{"compound": "orthorhombic tantala", "space_group": "Pmmn, no. 59", "system": "-0.8% (100) biaxial strain", "method": "r²SCAN+rVV10", "E(ε) − E(0) [meV/atom]": 2.231, "direction-averaged in-plane stress σip (positive for tension) [GPa]": -3.153}
{"compound": "monoclinic YLaRbKTe2S2", "space_group": "P2/m, no. 10", "method": "DFT (LDA)", "heat of formation [eV per atom]": -1.68}
{"compound": "tetragonal CuRhMo2", "space_group": "P4/mmm, no. 123", "method": "vdW-DF2", "DOS within ~0.2 eV of EF [states/eV per atom]": 1.160, "mean Fermi velocity ⟨vF⟩ [10⁵ m/s]": 3.311}
{"compound": "Cs3Au2Cl", "space_group": "P4/mmm", "method": "PET-MAD-S 1.6 (machine-learned potential)", "volume [A^3/atom]": 37.5}
{"compound": "hexagonal SnPtSc", "space_group": "P6_3mc, no. 186", "method": "PET-MAD-S 1.6 (machine-learned potential)", "wavenumber of the lowest-lying optical phonon at the Brillouin zone centre (negative if imaginary) [1/cm]": 66.13}
{"compound": "monoclinic AgBSe2", "space_group": "Cc, no. 9", "method": "hybrid DFT (HSE06)", "heat of formation [eV per atom]": -0.14}
{"compound": "tetragonal titanium orthosilicate", "space_group": "I-4, no. 82", "method": "mBEEF", "remark": "doubtful", "harmonic average of the effective mass of holes over crystal directions [mₑ]": 1.710}
{"compound": "Ca2Sb2O7", "space_group": "P-1", "method": "DFT (PBEsol)", "aggregate shear-wave velocity VS [km s⁻¹]": 2.630, "θD from the mean sound velocity [K]": 357.4}
{"compound": "orthorhombic Co2MnGd2", "space_group": "Immm, no. 71", "method": "DFT (PBEsol)", "remark": "not the ground state", "heat of formation [eV per atom]": -0.08}
{"compound": "orthorhombic Mg2OS", "space_group": "Pmmn, no. 59", "system": "pressurized to 6 GPa", "method": "HSE06+BSE", "refractive index at λ = 589 nm from the Bethe–Salpeter equation": 2.274}
{"compound": "orthorhombic AlGa3PAs3", "space_group": "Pmm2, no. 25", "system": "+0.75% uniaxial strain parallel to [010]", "method": "DFT (PBEsol)", "remark": "doubtful", "mean high-frequency relative permittivity": 11.96, "direction-averaged n(0)": 3.459}
{"compound": "orthorhombic NiMg2O3", "space_group": "Immm, no. 71", "system": "-1% uniaxial strain parallel to [100]", "method": "MACE-MPA-0 (machine-learned potential)", "maximum zone-centre vibrational frequency of the computational cell [1/cm]": 519.2, "E(ε) − E(0) [meV/atom]": 0.832, "uniaxial tensile stress (negative in compression) [GPa]": -2.769}
{"compound": "Mg3Cd2O5", "space_group": "Immm", "method": "hybrid DFT (HSE06)", "calculated VBM–CBM gap [eV]": 2.81}
{"compound": "SnTiGe2Te2", "space_group": "P4mm", "system": "+2.4% uniaxial strain along [001], other dimensions held", "method": "DFT (PBEsol)", "DOS within ~0.2 eV of EF [states/eV per atom]": 0.457, "E(ε) − E(0) [meV/atom]": 3.875, "uniaxial tensile stress (negative in compression) [GPa]": 2.212}
{"compound": "tetragonal Pd4PtNiMg6", "space_group": "I4/mmm, no. 139", "method": "hybrid DFT (HSE06)", "volume [A^3/atom]": 15.4}
{"compound": "monoclinic PbRb2I4", "space_group": "C2/m, no. 12", "method": "r²SCAN+SOC", "CBM effective mass [mₑ]": 0.63}
{"compound": "tetragonal Zn3RuY4", "space_group": "P4/mmm, no. 123", "method": "DFT (r2SCAN)", "volume [A^3/atom]": 21.8}
{"compound": "orthorhombic Si2Ge3C", "space_group": "Imm2, no. 44", "system": "pressurized to 5 GPa", "method": "DFT (r2SCAN)", "wavenumber of the lowest-lying optical phonon at the Brillouin zone centre (negative if imaginary) [1/cm]": 98.90}
{"compound": "monoclinic Zn2Mg2S3Se", "space_group": "Pm, no. 6", "system": "-1.6% uniaxial strain parallel to [010]", "method": "r²SCAN0", "calculated VBM–CBM gap [eV]": 4.36}
{"compound": "In6GaAlSb8", "space_group": "R3m", "method": "DFT (PBEsol)", "calculated VBM–CBM gap [eV]": 0.00}
{"compound": "tetragonal Ga4AsP2Sb", "space_group": "I-4, no. 82", "method": "PET-OMat-S (machine-learned potential)", "GH [GPa]": 41.04, "Young's modulus E in the Hill approximation [GPa]": 100.6, "maximum zone-centre vibrational frequency of the computational cell [1/cm]": 339.8, "energy relative to the composition-weighted average of Ga4P3Sb and Ga4As3Sb in their I-42m forms [meV/atom]": -2.840, "Poisson's ratio (Hill)": 0.226, "hardness (Vickers, empirical estimate) [GPa]": 6.196}
{"compound": "MgBe2HgTe4", "space_group": "P-42m", "method": "DFT (r2SCAN)", "remark": "doubtful", "static εr": 11.3}
{"compound": "tetragonal Al2GeSe", "space_group": "I-42d, no. 122", "method": "DFT (r2SCAN)", "wavenumber of the lowest-lying optical phonon at the Brillouin zone centre (negative if imaginary) [1/cm]": 93.75, "mean high-frequency relative permittivity": 9.216, "direction-averaged n(0)": 3.036}
{"compound": "hexagonal ZnCa2Te3", "space_group": "P6_322, no. 182", "method": "r²SCAN+SOC", "remark": "doubtful: the cell and its end members may not have kept one structure", "energy relative to the composition-weighted average of CaTe and ZnTe in their P63/mmc forms [meV/atom]": 82.88}